Task: estimate the DFT-PBEsol result for the (001) facet of perovskite gadolinium scandate (10.9-Å-thick slab).
Answer: highest spin moment of any atom 6.796 μB

Task: estimate the DFT-PBE result for Pb substituting for Ta (next to 4 Mo and 4 W) in Ta2WMo2 (space group I4mm) (25% Pb).
Answer: DOS near EF (about ±0.4 eV) 0.766 states/eV per atom

Task: estimate the DFT (LDA) result for the neutral Na vacancy (VNa) (site 4 of 4) in Na4SnO3 (sodium tin oxide) (space group P1, no. 1) (supercell size: 32 atoms, reference: pure elements).
Answer: E_form 2.42 eV

Q: What does vdW-DF-cx give for a two-dimensional structure of β-zirconium nitride chloride (number of layers: 1)?
A: The energy of cleavage is 0.25 J m-2.

Task: estimate the rev-vdW-DF2 result for As substituting for Te (next to 3 W) in WTiTe4 (space group P-6m2) (1 in 16).
Answer: lattice constant a 3.616 Å, lattice constant c 13.68 Å, mean dopant-site bond length (CN = 3) 2.558 Å and atomic volume change ΔΩ/Ω0 -1.344 %

Task: estimate the PET-OMAD-S+D3(BJ) (machine-learned potential) result for the (11-20) facet of CdPbSeTe (space group P3m1, no. 156) (4.6-Å-thick slab).
Answer: surface formation energy 0.35 J m-2

Task: estimate the DFT (LDA) result for the (10-10) surface of PbSi5C6 (space group P31m) (9.6 Å film).
Answer: computed minimum direct band gap 1.865 eV

Q: What does PBE+D3(BJ) give for a sheet of 2H-TaS2 (space group P63/mmc) (5 layers)?
A: The DOS near EF (about ±0.2 eV) is 0.734 states/eV per atom.

Q: What does r2SCAN+D4 give for ordered In0.5Ga0.5S0.5Se0.5 (space group R3m, no. 160)?
A: The electron effective mass m* is 0.16 mₑ.

Task: estimate the PBE0@PBE result for the (110) facet of AlB2P3 (space group Cmc21, no. 36) (5.2-Å-thick slab).
Answer: computed minimum direct band gap 2.508 eV

Q: What does AM05 give for ordered Ba0.5Sr0.5ZrO3 (space group Amm2, no. 38) (remark: doubtful)?
A: The hole effective mass (harmonic mean over directions) is 1.520 mₑ.

Q: What does DFT-PBEsol give for N-site C (CN) (site 2 of 8) in ordered Sn0.5GeSi1.5N4 (space group Pm, no. 6) (dopant: C, 12.5%)?
A: The lattice constant a is 8.058 Å, the length of lattice vector b is 3.019 Å, the lattice constant c is 8.102 Å, the mean dopant-site bond length (CN = 3) is 1.849 Å and the atomic volume change ΔΩ/Ω0 is 3.001 %.